First-principles data

* Cd4SSe3 in P-4m2: DFT-HSE06 calculated minimum direct band gap 1.370 eV
* HfTiSi in P4/nmm, ε_[110] = +2.4%, uniaxial: DFT-HSE06 average volume per atom 17.4 Å³ per atom